Calculated properties

According to DFT-PBE, TaNbSe8 (space group P422) (remark: without LO-TO splitting) has a highest optical phonon frequency at Γ of 252 cm^-1.

According to DFT-r2SCAN, marcasite-type OsP₂ (uniaxial [010] strain of -0.8%) (remark: without LO-TO splitting) has a highest optical phonon frequency at Γ of 544 cm^-1.

At the DFT-PBE level, ZrSiC₂ (space group P3m1) (remark: without LO-TO splitting) shows a highest optical phonon frequency at Γ of 792 cm^-1.

According to GFN1-xTB (tight binding), In₃P₂As (space group P3m1) (remark: without LO-TO splitting) has a highest optical phonon frequency at Γ of 337 cm^-1.

According to PET-OMAD-S+D3(BJ) (machine-learned potential), SrHfSb₂Te₂ (space group P4mm) (ε_biax = -0.75% in the (100) plane) (remark: without LO-TO splitting) has a highest optical phonon frequency at Γ of 168 cm^-1.

According to PBE+D3(BJ), InGaSeTe (space group P6̄m2) (remark: without LO-TO splitting) has a highest optical phonon frequency at Γ of 283 cm^-1.

At the DFT-PBEsol level, In₂NP (space group P4̄m2) (constrained to the In₂NAs lattice) (remark: without LO-TO splitting) shows a highest optical phonon frequency at Γ of 406 cm^-1.

According to PBEsol+D3(BJ), ordered In₀.₅Ga₀.₅Se (space group R3m) (remark: without LO-TO splitting) has a highest optical phonon frequency at Γ of 276 cm^-1.